Compound & Space group & Functional & Result \\
\hline
Sr2Pd3AgZn4 & P-4m2 & DFT-r2SCAN & D(EF) 0.38 per eV per atom \\
Y6AuTe3Se2 & C2/m & r²SCAN+rVV10 & bare conduction-electron plasma energy Ep 2.39 eV; lowest unscreened intraband plasma energy over electric-field directions 2.32 eV; lowest plasmon energy 15.52 eV; solar absorptance of an opaque sample 58 %; T_vis of a 10 nm film 53 %; width of the photon-energy range with hyperbolic dispersion 0.00 eV \\